{"formula": "MoC", "sg": "No. 187", "case": "Cd diffusion via vacancies, substitutional on the C site, paired with V_C", "xc": "r²SCAN", "remark": "not checked against measurements; an upper bound; activation energies built on it missed their lab check", "migration barrier within the (001) plane [eV]": 2.62, "upper bound on the migration barrier for three-dimensional diffusion [eV]": 4.34, "highest saddle-point energy for solute jumps, relative to the most stable solute–vacancy pair [eV]": 1.60}
{"formula": "substitutional H on an O site in amorphous indium magnesium oxide (In/Mg = 5/1)", "case": "at E_F = E_CBM, against ½O2 and ½H2", "xc": "DD-PBE0", "remark": "a learned potential made the glass; not checked against measurements", "standard deviation of the defect formation energy across sites (q = +1) [eV]": 0.33}
{"formula": "gaseous Ti(NEt2)4", "case": "name: tetrakis(diethylamido)titanium", "xc": "binary-encounter-Bethe (BEB) theory on G0W0 levels//ωB97X-D3(BJ)", "remark": "not checked against measurements", "50 eV total electron ionisation (EI) cross-section [Å²]": 61.1, "70 eV total electron ionisation (EI) cross-section [Å²]": 64.3, "100 eV total electron ionisation (EI) cross-section [Å²]": 62.2, "200 eV total electron ionisation (EI) cross-section [Å²]": 49.0, "500 eV total electron ionisation (EI) cross-section [Å²]": 28.6, "1000 eV total electron ionisation (EI) cross-section [Å²]": 17.3}
{"formula": "transition state 1 of Si-N bond cleavage in Si(NH2)2(OH)-NH2, modelling silicon nitride, by HF with H3PO4 in water", "case": "3 further explicit waters, etchant at 1 mol/L, its parts already together, associative path; at this point: Si-F forms and H transfer", "xc": "ωB97M-V/SMD//B3LYP-D4", "WBI of the Si–N bond to the leaving group": 0.85, "q_IAO(central Si) [e]": 1.81, "IAO charge on the leaving N [e]": -1.05, "Wiberg bond index (WBI) for the incipient Si–F bond": 0.13}